DFT results

Q: What does AM05 give for monoclinic La3FeNiAu2 in Cm (remark: not the ground state)?
A: The near-Fermi-level density of states (DOS, window half-width ≈ 0.4 eV) is 0.939 states/eV per atom, the near-EF spin polarization is -26.16 % and the largest single-site spin moment (m_max) is 1.925 Bohr magnetons.

Q: What does PBEsol give for orthorhombic KLi2SbSe2S2 in Fmm2?
A: The total (electronic + ionic) dielectric constant is 9.